Computed values

[PBEsol on HSE06 geometries] rutile SnO2 (P42/mnm), In on Sn's site, charge +1, spin 1, about C2v symmetry, nucleus: Sn with 6 O at 2.04 to 2.07 Å, 4.76 Å from the atom with the most spin, mean of 2 alike (remark: not a gapped ground state in this method): N↑ − N↓ in the atom's Voronoi cell = -0.001 electrons
[DFT-PBEsol] Au/GaAs(110) (single adatom, bare surface) (remark: the same calculation in r2SCAN+rVV10 missed its lab check on barriers): minimum activation energy for surface diffusion by hopping = 0.041 eV, hopping barrier in the direction with the second-lowest diffusion barrier = 0.874 eV
[DD-RSH-CAM] YAG (Y3Al5O12) (Ia-3d), Li on Y's site (remark: the host's gap may be too wide): charge-state transition level (+/0) referenced to the VBM = 1.88 eV, charge-state transition level (+/0) under the CBM = 6.20 eV, charge-state transition level (0/−) referenced to the VBM = 2.67 eV, charge-state transition level (0/−) under the CBM = 5.41 eV, charge-state transition level (−/2−) referenced to the VBM = 3.03 eV, charge-state transition level (−/2−) under the CBM = 5.05 eV
[RPBE//r²SCAN+rVV10] clean (111) surface of germanium in its 2×2 adatom reconstruction, neutral Ga atom on Ge's site, 1.66 nm² cell (remark: r2SCAN+rVV10 missed its lab check; may include the trapping of the dopant's carrier): ΔE_seg(6→adatom), negative = favourable = -0.20 eV, sixth-to-top-layer segregation energy for the site under an adatom, negative if favorable = 0.01 eV, sixth-to-top-layer segregation energy for the threefold site, negative if favorable = 0.23 eV, ΔE_seg from layer 6 to layer 2, negative when the atom prefers layer 2 = 0.41 eV, segregation energy from the 6th to the 3rd atomic layer, negative if favorable = -0.14 eV